First-principles data

* InGaZnO4 (amorphous), Ga atom (neighbours O at 1.85, 1.85 and 1.88 Å; nearest metal Ga at 2.78 Å; 1.86 Å from the defect) with the most spin in its sphere at an O vacancy holding one H (charge 0; as H on metal; the missing O was bonded to 1 Ga and 2 Zn; nearest metals Zn at 1.8 Å, Ga at 1.9 Å, Zn at 2.0 Å, Zn at 2.7 Å and Zn at 3.3 Å): r2SCAN (remark: a learned potential made the glass; it may ionize in a larger cell; this form is never the stable one in HSE06) Ns↑ − Ns↓ in the atom's PAW sphere 0.126 electrons, p-projected spin density integrated over the atomic PAW sphere 0.121 electrons, d contribution to the atomic spin moment inside the PAW sphere 0.004 electrons